DFT results

crystal	system	functional	remark	result
adsorbate-free Ta(110)	surface Ta atom (bonded to 14 Ta, and to N of the adsorbate; 2.2 Å below the adsorbate-free surface's top heavy atom) beside adsorbed atomic N, adsorbed at a surface density of 0.81 × 10¹⁴ per cm²	r²SCAN ΔSCF on r²SCAN+rVV10 geometries	-	Ta 4f7/2 BE (vs. EF, one-point calibration to experiment) 22.02 eV; Ta 4f7/2 binding energy shift relative to the substrate peak 0.46 eV; ΔBE_initial(Ta 4f7/2) vs. substrate peak 0.46 eV; Ta 4f7/2 final-state shift vs. the substrate line 0.00 eV
bare θ-TaN(0001), ending in Ta	surface Ta atom (bonded to 3 N, and to O of the adsorbate; level with the adsorbate-free surface's top heavy atom) beside reacted EtOH (split into C2H5O (on Ta) and H (on Ta)), adsorbed at a surface density of 1.12 × 10¹⁴ per cm²	RPBE ΔSCF on r²SCAN+rVV10 geometries	its lab check passed, but had no case like this; the surface is metastable, as it has a lower form; its calibration, in a metal, may not carry over; other products may be lower	Ta 4f7/2 BE (vs. EF, one-point calibration to experiment) 22.86 eV